DFT results

According to DFT (r2SCAN), ZnRhSc [I4mm] has a shear modulus μ of 42 GPa and a Young's modulus of 114 GPa. At the DFT (r2SCAN) level, Ir₂Tc [Cmcm] shows a shear modulus μ of 199 GPa and a Young's modulus of 506 GPa. According to r2SCAN+U, Fe₂LaSr₂O₇ [I4/mmm] has a shear modulus μ of 81 GPa and a Young's modulus of 207 GPa. According to r2SCAN+U, NbTiBiO₆ [Pna2₁] has a shear modulus μ of 79 GPa and a Young's modulus of 198 GPa. At the DFT (r2SCAN) level, HfOS [P4/nmm] shows a shear modulus μ of 98 GPa and a Young's modulus of 251 GPa. At the r2SCAN+U+rVV10 level, BiNiO(AsO4) [P-1] shows a shear modulus μ of 42 GPa and a Young's modulus of 108 GPa. According to DFT (r2SCAN), Ag₃Pd [I4/mmm] has a shear modulus μ of 35 GPa and a Young's modulus of 96 GPa. At the r2SCAN+rVV10 level, Pd₂NiTe₂ [Ibam] shows a shear modulus μ of 28 GPa and a Young's modulus of 78 GPa.